Formula & Method & Remark & Result \\
\hline
a single C adatom on Ag(111) & transition-state theory on PBEsol with r2SCAN+rVV10's prefactor & the same calculation in r2SCAN+rVV10 missed its lab check on barriers & jump rate per path along the easiest diffusion direction at 25 °C 5.2e+09 s⁻¹; jump rate per path along the easiest diffusion direction at 100 °C 2.3e+10 s⁻¹; jump rate per path along the easiest diffusion direction at 250 °C 1.3e+11 s⁻¹; jump rate per path along the easiest diffusion direction at 400 °C 3.4e+11 s⁻¹ \\
Cu_1 on Rh(110) & transition-state theory on RPBE with PBEsol's prefactor & the same calculation in r2SCAN+rVV10 missed its lab check on barriers & jump rate per path along the easiest diffusion direction at 25 °C 61000 s⁻¹; jump rate per path along the easiest diffusion direction at 100 °C 2.1e+06 s⁻¹; jump rate per path along the easiest diffusion direction at 250 °C 1.2e+08 s⁻¹; jump rate per path along the easiest diffusion direction at 400 °C 1.1e+09 s⁻¹ \\
single Co atom adsorbed on Cu(111) at a biaxial strain of −1.5% & transition-state theory on r2SCAN+rVV10 & not checked against measurements; only a scale, as the barrier is under 3 kT & jump rate per path along the easiest diffusion direction at 25 °C 7.4e+11 s⁻¹; jump rate per path along the easiest diffusion direction at 100 °C 9e+11 s⁻¹; jump rate per path along the easiest diffusion direction at 250 °C 1.1e+12 s⁻¹; jump rate per path along the easiest diffusion direction at 400 °C 1.3e+12 s⁻¹ \\
lone Ir atom adsorbed on Ta(110) with both in-plane lattice constants expanded by 1.5% & transition-state theory on r2SCAN+rVV10 & not checked against measurements & jump rate per path along the easiest diffusion direction at 25 °C 0.019 s⁻¹; jump rate per path along the easiest diffusion direction at 100 °C 11 s⁻¹; jump rate per path along the easiest diffusion direction at 250 °C 16000 s⁻¹; jump rate per path along the easiest diffusion direction at 400 °C 900000 s⁻¹ \\
one Mo adatom on Mo(110) with substitutional Ti at x = 0.25 in the first atomic layer & transition-state theory on RPBE with r2SCAN+rVV10's prefactor & not checked against measurements; the added element's arrangement is assumed & jump rate per path along the easiest diffusion direction at 25 °C 5.1e-07 s⁻¹; jump rate per path along the easiest diffusion direction at 100 °C 0.0029 s⁻¹; jump rate per path along the easiest diffusion direction at 250 °C 55 s⁻¹; jump rate per path along the easiest diffusion direction at 400 °C 13000 s⁻¹ \\
a single Ru adatom on Ru(0001) with Ag in a quarter of its top layer & transition-state theory on PBEsol & not checked against measurements; the added element's arrangement is assumed & jump rate per path along the easiest diffusion direction at 25 °C 1.7e-21 s⁻¹; jump rate per path along the easiest diffusion direction at 100 °C 9.2e-15 s⁻¹; jump rate per path along the easiest diffusion direction at 250 °C 4.3e-07 s⁻¹; jump rate per path along the easiest diffusion direction at 400 °C 0.0077 s⁻¹ \\
a single Mg adatom on Si(111), with one CH3 on each top Si atom & transition-state theory on r2SCAN+rVV10 & this method missed its lab check on barriers; the prefactor is assumed, and may be tenfold off; only a scale, as the barrier is under 3 kT & jump rate per path along the easiest diffusion direction at 25 °C 5.5e+12 s⁻¹; jump rate per path along the easiest diffusion direction at 100 °C 7.1e+12 s⁻¹; jump rate per path along the easiest diffusion direction at 250 °C 1e+13 s⁻¹; jump rate per path along the easiest diffusion direction at 400 °C 1.3e+13 s⁻¹ \\
a single Co adatom on bare RuAl(110) & transition-state theory on r2SCAN+rVV10 with rev-vdW-DF2's prefactor & this method missed its lab check on barriers; the program warned about an electronic state; the slab's magnetism may be an artefact & jump rate per path along the easiest diffusion direction at 25 °C 140 s⁻¹; jump rate per path along the easiest diffusion direction at 100 °C 17000 s⁻¹; jump rate per path along the easiest diffusion direction at 250 °C 3.7e+06 s⁻¹; jump rate per path along the easiest diffusion direction at 400 °C 7.4e+07 s⁻¹ \\
isolated Pt adatom on the bare TiN(100) surface & transition-state theory on r2SCAN+rVV10 & this method missed its lab check on barriers; the program warned about an electronic state & jump rate per path along the easiest diffusion direction at 25 °C 2.1e+10 s⁻¹; jump rate per path along the easiest diffusion direction at 100 °C 4.7e+10 s⁻¹ \\
one F adatom on pristine θ-TaN(0001) with Ta termination & transition-state theory on r2SCAN+rVV10 with rev-vdW-DF2's prefactor & this method missed its lab check on barriers; the slab's magnetism may be an artefact & jump rate per path along the easiest diffusion direction at 25 °C 370 s⁻¹; jump rate per path along the easiest diffusion direction at 100 °C 42000 s⁻¹; jump rate per path along the easiest diffusion direction at 250 °C 9.2e+06 s⁻¹; jump rate per path along the easiest diffusion direction at 400 °C 1.8e+08 s⁻¹ \\
Cu_1 on Pt(111) & transition-state theory on r2SCAN+rVV10 & this method missed its lab check on barriers; the program warned about an electronic state & jump rate per path along the easiest diffusion direction at 25 °C 1.2e+09 s⁻¹; jump rate per path along the easiest diffusion direction at 100 °C 5.6e+09 s⁻¹; jump rate per path along the easiest diffusion direction at 250 °C 3.3e+10 s⁻¹; jump rate per path along the easiest diffusion direction at 400 °C 8.6e+10 s⁻¹ \\
Bi_1 on Ir(111) & transition-state theory on r2SCAN+rVV10 & this method missed its lab check on barriers & jump rate per path along the easiest diffusion direction at 25 °C 4.8e+07 s⁻¹; jump rate per path along the easiest diffusion direction at 100 °C 3.9e+08 s⁻¹; jump rate per path along the easiest diffusion direction at 250 °C 4.2e+09 s⁻¹; jump rate per path along the easiest diffusion direction at 400 °C 1.5e+10 s⁻¹ \\
Ta_1 on W(110) & transition-state theory on r2SCAN+rVV10 & this method missed its lab check on barriers & jump rate per path along the easiest diffusion direction at 25 °C 0.40 s⁻¹; jump rate per path along the easiest diffusion direction at 100 °C 130 s⁻¹; jump rate per path along the easiest diffusion direction at 250 °C 99000 s⁻¹; jump rate per path along the easiest diffusion direction at 400 °C 3.9e+06 s⁻¹ \\
a single Cu adatom on Au(111) under 3% of biaxial compression & transition-state theory on PBEsol with r2SCAN+rVV10's prefactor & not checked against measurements; only a scale, as the barrier is under 3 kT & jump rate per path along the easiest diffusion direction at 100 °C 1.4e+11 s⁻¹; jump rate per path along the easiest diffusion direction at 250 °C 3.1e+11 s⁻¹; jump rate per path along the easiest diffusion direction at 400 °C 5e+11 s⁻¹ \\
one Co adatom on Co(0001) with substitutional Zn at x = 0.25 in the first atomic layer & transition-state theory on r2SCAN+rVV10 with RPBE's prefactor & not checked against measurements; the added element's arrangement is assumed & jump rate per path along the easiest diffusion direction at 25 °C 110 s⁻¹; jump rate per path along the easiest diffusion direction at 100 °C 15000 s⁻¹; jump rate per path along the easiest diffusion direction at 250 °C 3.7e+06 s⁻¹; jump rate per path along the easiest diffusion direction at 400 °C 7.9e+07 s⁻¹ \\
isolated Rh adatom on clean β-Si3N4(0001) & transition-state theory on PBEsol with r2SCAN+rVV10's prefactor & the same calculation in r2SCAN+rVV10 missed its lab check on barriers; the surface is metastable, as it has a lower form & jump rate per path along the easiest diffusion direction at 25 °C 6.7e-28 s⁻¹; jump rate per path along the easiest diffusion direction at 100 °C 7.2e-20 s⁻¹; jump rate per path along the easiest diffusion direction at 250 °C 1e-10 s⁻¹; jump rate per path along the easiest diffusion direction at 400 °C 1.2e-05 s⁻¹ \\
a single O adatom on monolayer WSe2 & transition-state theory on r2SCAN+rVV10 & this method missed its lab check on barriers; the saddle lies beneath the surface & jump rate per path along the easiest diffusion direction at 25 °C 2.6e-27 s⁻¹; jump rate per path along the easiest diffusion direction at 100 °C 2.5e-19 s⁻¹; jump rate per path along the easiest diffusion direction at 250 °C 3.4e-10 s⁻¹; jump rate per path along the easiest diffusion direction at 400 °C 4e-05 s⁻¹ \\